Relaxed structures from a DFT study of Zn on Al's site near the interface of amorphous Al2O3 on amorphous In3GaZn2O8

They can include metastable forms and reference structures, such as a clean host or a free molecule. Learned potentials proposed many of the starting structures, and made any amorphous part.

A periodic cell (Al103Ga20In60O316Zn41, charge -1), relaxed in HSE06:
540
Lattice="11 11 0 -11 11 0 0 0 26.1985" pbc="T T T"
O 7.527 9.433 0.235
O 0.356 10.089 0.204
O 0.328 21.045 0.187
In -2.704 3.502 0.304
O -3.476 9.464 0.261
In -2.741 14.505 0.384
In 2.578 3.752 0.642
O -5.448 7.166 0.613
O 5.543 7.154 0.63
In 2.584 14.75 0.647
Zn -4.117 11.222 0.78
Zn 6.919 11.188 0.827
Zn -7.411 11.343 0.761
Zn 3.569 11.343 0.757
O -1.743 5.145 1.04
Ga -5.242 5.277 1.041
O -1.759 16.162 1.015
In 3.467 7.453 1.073
O 1.32 7.719 1.129
In -1.633 9.106 1.111
O -5.015 14.192 1.144
O 5.975 14.158 1.121
Ga -5.257 16.273 1.051
In 3.48 18.453 1.092
O 1.317 18.697 1.134
In -1.62 20.069 1.071
O 3.871 5.211 1.419
In 0.098 6.023 1.394
O 3.881 16.21 1.412
In 0.107 16.993 1.411
Zn 0.045 2.421 1.563
Zn 0.07 13.403 1.612
O -1.829 2.252 1.687
O -7.727 9.67 1.736
O 3.275 9.675 1.733
O -1.802 13.255 1.713
Zn -9.666 9.706 1.932
Zn 1.336 9.703 1.944
O -7.69 13.032 1.914
O 3.303 13.029 1.916
O 1.055 3.951 2.261
O 1.056 14.976 2.262
O -1.55 7.483 2.418
O -5.143 11.126 2.438
O -1.532 18.475 2.405
O 5.866 11.107 2.453
O -10.14 11.792 2.546
O -2.127 10.503 2.61
O 8.858 10.479 2.57
O 0.881 11.798 2.592
Zn -2.528 5.696 2.72
Zn -2.524 16.708 2.723
O -4.472 5.648 2.762
In -5.641 13.126 2.781
In 5.369 13.116 2.778
O -4.465 16.654 2.763
O -7.076 7.264 3.142
O 3.921 7.272 3.131
Zn 4.141 5.177 3.416
Zn 4.161 16.169 3.418
Zn -2.117 2.697 3.521
Ga -0.648 11.084 3.524
Ga 10.335 11.082 3.479
Ga -8.655 12.527 3.453
Ga 2.373 12.532 3.488
Zn -2.113 13.696 3.546
O 0.586 6.495 3.593
In -6.726 9.439 3.568
O 0.266 9.433 3.632
In 4.285 9.444 3.557
O 0.587 17.49 3.604
O 0.257 20.434 3.625
O -1.55 4.476 4.032
O 7.168 12.948 3.958
O -3.832 12.954 3.954
O -1.544 15.482 4.022
Ga -0.786 7.718 4.113
Ga -0.784 18.718 4.113
O -4.85 8.925 4.187
O 6.148 8.93 4.216
In -3.727 10.694 4.166
In 7.28 10.691 4.179
O -6.259 14.507 4.194
O 4.753 14.497 4.186
In 0.661 4.431 4.293
Zn 2.333 7.1 4.284
O -7.489 11.331 4.287
O 3.574 11.356 4.29
In 0.672 15.427 4.307
Zn 2.333 18.089 4.292
O -0.991 1.444 4.613
In -4.541 6.902 4.59
In 6.456 6.9 4.589
O -0.954 12.474 4.633
O 2.682 5.264 4.825
O 2.694 16.259 4.832
O 1.776 2.569 4.861
O 1.794 13.576 4.893
O -2.442 7.136 5.017
O -2.441 18.129 5.007
O -8.039 8.684 5.23
O 2.966 8.705 5.213
Zn 1.205 9.478 5.384
Zn 1.2 20.474 5.371
O 8.822 10.147 5.629
O -2.169 10.171 5.62
In -4.673 13.872 5.625
In 6.336 13.889 5.626
O -4.117 4.992 5.688
O -4.126 15.984 5.686
O -0.14 8.09 5.881
O -0.14 19.081 5.885
Zn -6.669 11.486 6.04
O -4.649 11.475 5.994
Zn 4.376 11.512 6.05
O 6.41 11.512 6.037
In -2.012 4.97 6.065
In -2.021 15.962 6.058
In 3.138 3.855 6.186
In 3.14 14.883 6.23
O 0.138 4.86 6.277
O -5.803 6.936 6.273
O 5.184 6.937 6.264
O 0.129 15.849 6.276
Zn 1.17 1.562 6.479
In -1.818 12.037 6.513
In 9.125 12.027 6.507
Zn 1.184 12.607 6.545
O -6.466 13.37 6.604
O 4.543 13.395 6.624
O -2.878 2.95 6.791
O -2.877 13.933 6.766
In -2.088 8.402 6.853
O -9.818 10.638 6.862
O 1.166 10.669 6.856
In -2.094 19.388 6.865
Zn 0.405 6.576 7.063
In -7.096 8.237 7.125
In 3.925 8.278 7.104
Zn 0.39 17.562 7.062
Zn -5.105 5.472 7.325
Zn -5.138 16.461 7.306
O -0.397 2.042 7.42
O -0.386 13.06 7.502
O -1.625 6.403 7.64
O -6.672 10.273 7.606
O 4.355 10.302 7.604
O -1.643 17.382 7.641
O 2.142 2.789 7.715
O 1.824 7.782 7.825
O 2.145 13.84 7.774
O 1.811 18.732 7.866
O -3.801 8.74 7.98
O 7.192 8.74 7.987
In -4.543 10.75 8.003
In 6.481 10.768 8.048
O 4.178 4.69 8.071
O 4.199 15.715 8.081
Ga 0.95 9.474 8.208
Ga 0.94 20.439 8.203
O -2.623 11.559 8.431
O 8.4 11.574 8.484
O -0.794 9.115 8.749
In -6.99 13.517 8.688
In 4.029 13.528 8.712
O -0.792 20.05 8.735
O -4.141 4.829 8.935
O -5.036 12.706 8.927
In -3.214 13.77 8.867
In 7.805 13.805 8.897
O -4.174 15.818 8.923
In 0.371 2.963 9.04
O 5.982 12.731 8.976
In 0.364 14.001 9.139
O -6.604 8.004 9.218
O 4.39 8.043 9.208
Zn -2.33 5.609 9.262
Zn -2.358 16.589 9.261
O -1.573 14.836 9.75
O -1.49 3.87 9.764
Zn 2.311 7.55 9.778
O -9.165 9.629 9.815
O 1.847 9.646 9.819
Zn 2.243 18.503 9.832
In -4.433 8.144 9.874
In 6.558 8.146 9.883
In -7.031 10.074 9.852
In 3.99 10.104 9.87
In 4.839 5.196 10.033
O -7.705 12.045 9.989
O 3.292 12.051 9.975
In 4.786 16.243 10.045
O -4.923 10.171 10.175
O 6.104 10.172 10.19
In -1.749 11.111 10.244
O -0.093 1.301 10.308
Ga -0.842 8.07 10.324
O -0.106 12.288 10.337
Ga -0.868 19.074 10.334
O 1.771 3.688 10.356
O -2.492 7.206 10.413
In 9.213 11.194 10.352
O 1.751 14.796 10.435
O -2.507 18.195 10.416
O 0.534 6.899 10.509
Zn -9.463 11.411 10.653
Zn 1.55 11.432 10.671
O -6.405 14.255 10.698
O 4.571 14.293 10.717
O 0.501 17.937 10.679
Zn -5.06 12.629 10.928
O -3.045 12.704 10.921
O 3.217 6.323 11.005
Zn 5.97 12.754 10.977
O 7.995 12.834 10.957
O -5.005 6.52 11.138
O 5.992 6.508 11.141
O 3.18 17.326 11.063
O -1.185 9.516 11.504
O -1.18 20.535 11.528
Ga -8.024 13.763 11.552
Ga 2.942 13.846 11.588
In 1.436 5.312 11.66
In -1.673 3.144 11.939
In -1.825 14.004 11.946
In 1.372 16.355 11.907
O -7.312 9.511 12.005
O 3.71 9.515 12.012
Zn -3.154 6.451 12.177
Zn -3.164 17.435 12.168
In -6.528 7.472 12.306
In 4.471 7.464 12.316
O -8.914 12.316 12.306
O 2.082 12.368 12.306
O -0.224 15.057 12.52
O -0.138 4.385 12.636
O -3.047 4.588 12.637
O 6.206 8.553 12.715
O -5.726 12.212 12.672
O 5.354 12.243 12.702
O -3.095 15.579 12.677
O 2.817 4.132 12.772
O -4.809 8.56 12.75
Zn -5.535 10.329 12.806
Zn 5.468 10.343 12.81
O 2.889 15.163 12.864
O -0.977 1.472 13.227
Ga -1.076 8.942 13.312
O -0.996 12.451 13.329
Ga -1.093 19.962 13.317
O -2.358 7.622 13.517
O 0.601 8.254 13.525
O -2.332 18.598 13.517
Ga 0.835 1.404 13.607
In 2.388 9.35 13.63
Ga 0.835 12.426 13.62
In -8.561 9.406 13.661
O 0.595 19.352 13.752
O 3.39 7.488 14.023
O 3.396 18.511 14.017
O 0.893 16.667 14.068
Ga -5.192 12.984 14.229
Ga 5.927 13.062 14.215
O -5.495 14.835 14.212
O 5.698 14.903 14.247
Al -3.453 4.242 14.32
Al -3.732 15.186 14.258
Al -0.018 15.204 14.253
Al 0.11 4.285 14.376
Zn 3.633 4.483 14.403
O -3.375 13.43 14.443
Zn 3.857 15.463 14.403
O 1.3 10.897 14.524
O 7.731 13.443 14.487
In 7.101 8.535 14.596
In -3.881 8.574 14.625
O -9.697 10.904 14.552
O -4.706 10.517 14.686
O 6.359 10.485 14.657
O 0.862 2.761 14.805
O -1.585 9.948 14.813
O 9.415 9.957 14.822
O 0.979 13.854 14.761
O 1.373 5.36 14.877
Al 0.715 18.085 15.001
O -1.515 4.522 15.066
Zn 0.797 7.187 15.157
In -1.889 12.111 15.219
In 9.158 12.108 15.207
O -1.418 15.42 15.316
O -3.71 5.685 15.419
O -3.738 16.602 15.388
O -7.966 9.368 15.728
O 3.075 9.39 15.68
O 4.013 5.767 15.889
Al -7.37 7.629 15.868
Al 3.65 7.639 15.894
O 5.625 7.657 15.905
O 5.276 12.591 15.929
O 4.05 16.775 15.926
O -0.842 18.258 15.876
Al -2.021 5.925 16.04
O -0.952 7.3 16.031
O -5.398 7.693 15.955
O -5.818 12.578 15.959
Al -2.06 16.95 16.013
Al 1.815 10.506 16.23
O 1.913 17.885 16.246
O 2.93 3.503 16.296
Al -1.299 9.006 16.344
Al -9.216 10.498 16.265
Al -4.892 11.087 16.325
Al 6.158 11.073 16.28
O 3.037 14.527 16.285
Al -1.284 19.971 16.316
Al 5.707 5.832 16.405
Al -5.23 5.871 16.425
Al 1.246 13.625 16.538
Al 1.186 2.601 16.582
Al 2.21 5.222 16.562
O 8.029 8.475 16.617
O -3.028 8.68 16.645
O -0.674 1.999 16.749
O 2.038 7.065 16.662
O -0.599 13.05 16.695
Al 2.392 16.191 16.707
O 7.833 11.394 16.786
O -3.212 11.469 16.775
O 2.086 12.117 16.843
O 0.265 9.755 16.916
O -8.97 12.099 16.892
O 0.254 20.704 16.943
Al -6.54 13.893 16.972
Al 4.553 13.868 16.962
O 0.696 15.325 17.036
O 0.511 4.228 17.15
O -5.308 15.171 17.235
Al -1.225 14.64 17.258
O 5.718 15.197 17.259
O -5.56 9.878 17.421
O 5.497 9.873 17.37
Al -1.25 3.529 17.48
Al -4.516 8.314 17.508
Al 6.461 8.258 17.487
O -2.145 5.111 17.607
O -2.118 16.22 17.628
O -2.961 13.929 17.773
O -7.161 7.76 17.881
O 4.046 7.774 17.901
O 7.99 13.855 17.881
O -4.401 17.397 17.949
O -4.389 6.449 17.976
Al -3.764 15.473 18.105
Al -3.761 4.432 18.155
O -8.453 10.247 18.247
O 2.587 10.239 18.201
Al 4.103 9.434 18.346
Al -3.102 12.286 18.33
O 2.503 5.236 18.37
Al -6.955 9.412 18.369
Al 7.903 12.193 18.355
O 4.205 13.009 18.439
O -6.842 13.035 18.465
O 2.549 16.307 18.461
Al 0.809 9.617 18.64
Al 2.632 6.966 18.666
Al -8.484 12.119 18.722
Al 2.535 12.109 18.683
O 1.437 13.569 18.741
Al 0.8 20.617 18.685
O 1.371 2.527 18.804
Al 1.077 15.376 19.039
Al 2.681 17.969 18.952
Al 1.089 4.362 19.055
O -0.788 14.513 19.11
O 1.294 8.016 19.157
O 6.784 8.546 19.238
O -0.884 9.114 19.246
O 6.454 11.592 19.189
O -4.546 11.659 19.164
O 1.303 19.007 19.177
O -0.87 3.459 19.277
O -4.229 8.578 19.266
O -1.691 11.909 19.337
O -0.881 20.085 19.275
O 9.294 11.864 19.398
O 0.032 16.77 19.441
O 0.015 5.737 19.492
O 0.778 11.219 19.513
Al -0.129 12.868 19.461
Al -0.15 1.836 19.583
O -10.266 11.181 19.605
Al -3.815 6.848 19.693
Al -3.817 17.815 19.676
O -3.559 4.768 19.901
Al -0.352 7.45 19.886
O -3.545 15.753 19.862
Al -1.592 16.047 19.878
Al -0.368 18.44 19.91
Al -1.598 5.051 19.979
O -2.104 6.825 20.015
Al 5.053 12.549 19.951
Al -5.959 12.581 19.966
O -2.107 17.817 20.028
O 4.512 9.424 20.133
O -6.509 9.397 20.156
Al -1.553 10.378 20.233
Al -4.657 10.045 20.287
Al 6.357 9.996 20.295
Al 9.462 10.34 20.28
O 3.379 6.807 20.387
O -7.687 11.904 20.41
O 3.336 11.897 20.389
O 3.409 17.806 20.549
O 1.834 4.277 20.844
O -5.088 6.444 20.895
O 5.892 6.416 20.85
O 5.859 13.878 20.942
O 1.821 15.317 20.877
O -5.126 13.867 20.964
O 7.949 10.184 21.083
O -3.059 10.255 21.054
Al 4.743 7.777 21.184
O 0.434 12.92 21.213
O 0.418 1.895 21.313
Al -6.203 7.812 21.297
Al -4.906 15.669 21.3
Al 6.097 15.688 21.315
Al 0.93 11.209 21.405
O -5.468 11.41 21.384
O 5.554 11.406 21.409
Al 2.907 5.532 21.498
O 2.054 9.852 21.54
Al -7.239 10.522 21.487
Al 3.765 10.5 21.47
Al -10.081 11.182 21.497
O 0.092 7.482 21.606
O -8.942 9.831 21.578
O -1.2 15.646 21.585
Al 2.913 16.507 21.622
O 0.117 18.438 21.624
O -1.259 4.671 21.688
O -0.613 10.44 21.703
O 10.38 10.387 21.764
O 6.098 8.793 21.933
O -4.874 8.847 21.976
Al 1.367 3.115 22.07
Al 1.348 14.102 22.055
O 4.313 4.616 22.164
O 4.332 15.599 22.215
Al 1.654 8.162 22.338
Al -4.531 12.727 22.297
Al 6.422 12.755 22.252
Al 1.678 19.144 22.386
Al 0.079 5.797 22.514
O 3.586 8.24 22.532
Al 0.071 16.748 22.48
O -7.408 8.252 22.598
Al 7.509 9.494 22.635
Al -3.474 9.622 22.642
O 1.865 6.318 22.693
O 8.105 13.195 22.719
O -2.865 13.312 22.68
O -3.865 4.809 22.838
O -3.855 15.866 22.816
O 1.845 17.291 22.784
Al -2.269 3.959 22.945
Al -2.206 15.114 22.949
O -8.258 13.429 23.008
O 2.74 13.425 22.988
O 0.639 4.079 23.297
O -7.057 10.931 23.301
O 3.943 10.903 23.282
O 0.597 15.033 23.304
Al -0.568 10.034 23.399
O 0.978 11.441 23.407
O -2.065 19.83 23.447
Al -0.596 20.924 23.436
O -2.056 8.958 23.461
O -10.012 11.409 23.459
Al 4.112 14.412 23.514
Al -6.896 14.454 23.495
O 7.015 10.968 23.629
O -4.01 11.115 23.559
O -5.449 13.434 23.677
O 5.547 13.372 23.684
O -1.221 16.854 23.744
O -1.037 6.03 23.84
O 0.709 8.827 23.845
Al 2.613 11.864 23.846
Al -8.381 11.887 23.893
O 0.716 19.771 23.862
O -5.998 6.436 24.109
O 4.937 6.381 24.137
Al -4.448 5.76 24.242
Al -6.882 7.893 24.218
Al 4.074 7.852 24.166
Al 8.333 12.2 24.213
Al -2.486 12.521 24.245
Al -4.503 16.734 24.23
Al 5.354 10.742 24.343
Al -5.62 10.803 24.332
Al -1.756 7.454 24.415
Al -1.8 18.332 24.416
O -1.193 11.342 24.549
O -1.696 3.515 24.583
O 9.768 11.234 24.552
O -1.685 14.357 24.586
O -3.457 7.133 24.817
O 5.319 9.043 24.793
O -5.653 9.103 24.815
O -3.5 18.087 24.83
Al 0.035 3.904 24.916
Al 0.052 14.828 24.943
Al 0.479 0.603 25.323
O 2.769 8.03 25.325
Al 0.505 11.605 25.34
O -7.017 14.404 25.289
O 3.992 14.374 25.296
O 2.79 19.028 25.351
O 2.328 11.634 25.523
O -4.398 4.632 25.604
Al 0.974 8.431 25.609
O -8.697 11.657 25.57
O 7.43 12.743 25.634
O -3.567 12.792 25.642
Al 5.652 13.534 25.597
Al -5.337 13.605 25.574
O -4.424 15.595 25.582
Al 0.983 19.386 25.62
O 0.353 2.329 25.795
O -0.794 7.85 25.833
Al -4.484 8.205 25.806
Al 6.491 8.181 25.806
O 5.16 11.716 25.818
O -5.841 11.769 25.813
O -0.784 18.751 25.786
O 0.423 13.318 25.851
O 1.021 4.928 25.975
O 1.008 15.916 25.959
